First-principles data

Crystal  Space group  Case  Method  Result
ThBrF3  Pnma  gap: HSE06  the Bethe-Salpeter equation (on r²SCAN's bands)  BSE binding energy of the lowest singlet exciton 1.025 eV; E(first bright exciton) − E(S_1) 317 meV; total oscillator strength per unit volume of the lowest-energy bright exciton 0.39 per nm³; oscillator strength f of the lowest-energy bright exciton, maximized over light polarization 1.2 per nm³; ΔE_ST 36.2 meV
LiNbO3-type MgSnO3  -  -  the Bethe-Salpeter equation (on r²SCAN's bands)  BSE binding energy of the lowest singlet exciton 0.327 eV; E(first bright exciton) − E(S_1) 0.000 meV; total oscillator strength per unit volume of the lowest-energy bright exciton 0.50 per nm³; oscillator strength f of the lowest-energy bright exciton, maximized over light polarization 0.7 per nm³
orthorhombic Nb2O4BrCl  Pmn21  gap: G0W0  the Bethe-Salpeter equation (on r²SCAN's bands)  BSE binding energy of the lowest singlet exciton 0.308 eV
tetragonal Li2PbZnO4  I-4  gap: HSE06  the Bethe-Salpeter equation (on r²SCAN's bands)  BSE binding energy of the lowest singlet exciton 0.244 eV; E(first bright exciton) − E(S_1) 0.000 meV; offset above S_1 of the lowest singlet exciton that is not optically dark 0.000 meV; total oscillator strength per unit volume of the lowest-energy bright exciton 0.69 per nm³; oscillator strength f of the lowest-energy bright exciton, maximized over light polarization 1.0 per nm³; ΔE_ST 119.4 meV
cubic Hg3Te2Cl2  I213  gap: HSE06  the Bethe-Salpeter equation (on r²SCAN's bands)  BSE binding energy of the lowest singlet exciton 0.162 eV; offset above S_1 of the lowest singlet exciton that is not optically dark 29 meV